Computed values

Formula	System	Functional	Remark	Onset energy of the oxygen K-edge NEXAFS spectrum at the 0.25 Mb level [eV]	Centre of gravity of the oxygen K-edge X-ray absorption spectrum over 528–548 eV [eV]	O K-edge XANES peak energy (peak 1 of 2) [eV]	O K-edge NEXAFS peak energy (2nd peak out of 2) [eV]
amorphous InGaZnO4 of low density (5.53 g/cm³)	O atom (neighbours Ga at 1.85 Å (which has 4 O), Ga at 1.87 Å (4 O), Zn at 2.02 Å (4 O)), defect-free, quenched sample 2, 1 eV broadening, energy scale calibrated to ZnO's measured peak	LAK with a full core hole on r2SCAN geometries	such values missed their lab check; a learned potential made the glass	532.29	538.45	535.7	543.6